Simulation summary

lithium zirconium vanadium oxide LiZrVO4 (Imma) / r2SCAN+U+rVV10 / formation energy: -2.95 eV/atom